- Sn4SiSe6 [Cc]: hybrid DFT (HSE06) calculated lowest direct bandgap 1.60 eV, calculated band gap including spin-orbit coupling 1.42 eV, calculated minimum vertical band gap in the presence of SOC 1.44 eV
- CaBe2As2 [P-3m1, no. 164]: DFT (r2SCAN) shear modulus μ 54.8 GPa, E 132 GPa, Poisson ratio 0.21, density 3.92 g cm⁻³, inverse volume compressibility 75.3 GPa, universal anisotropy index (5G_V/GR + KV/KR − 6) 0.43
- C10H18Cl4CuN4 [P-1, no. 2]: r²SCAN+rVV10 first-neighbor distance r(N–H) 1.02 Å, first-neighbor distance r(H–C) 1.07 Å, first-neighbor distance r(N–C) 1.34 Å, first-neighbor distance r(H–Cl) 2.14 Å, first-neighbor distance r(Cu–Cl) 2.23 Å
- Pd6Zn5Sb [Cmmm, no. 65]: DFT (r2SCAN) first-neighbor distance r(Pd–Zn) 2.59 Å, first-neighbor distance r(Pd–Sb) 2.74 Å
- IrIn8Bi2 [P-1, no. 2]: DFT (r2SCAN) first-neighbor distance r(Ir–In) 2.72 Å, first-neighbor distance r(In–Bi) 3.15 Å
- Sr2NiRuZn6 [R-3m, no. 166]: DFT (r2SCAN) electric field gradient Vzz at Sr 1.97 ×10²¹ V/m², η of the EFG at Sr 0.00, Sr quadrupolar coupling constant CQ (absolute value) 14.5 MHz, highest ν_NQR(Sr) 2.42 MHz, electric field gradient Vzz at Ni 0.36 ×10²¹ V/m², η of the EFG at Ni 0.00
- MgGeTeO6 [P-31c]: DFT (r2SCAN) band gap pressure coefficient 38.4 meV/GPa, calculated band-gap deformation potential dE_g/d ln V -4.91 eV, calculated aV (lowest direct gap) -4.80 eV, inverse volume compressibility 128 GPa
- CaGe2As2 [P4_2mc, no. 105]: DFT (r2SCAN) DOS at EF 0.018 per eV per atom